Formula  Symmetry  Case  Theory  Remark  Substitutional energy [eV]
Pt9CuSn2  P4/mmm  Au substituting for Pt (site 4 of 4), 1 in 18  r²SCAN-L  doubtful: it includes the strain energy of another functional's geometry  0.3